DFT (r2SCAN) predicts that Ni₂GaSnAl (#13) (periodic 2/2 multilayer) has a Ga–neighbour distance averaged over the 11 closest atoms of 2.720 Å and a Sn–neighbour distance averaged over the 11 closest atoms of 2.785 Å.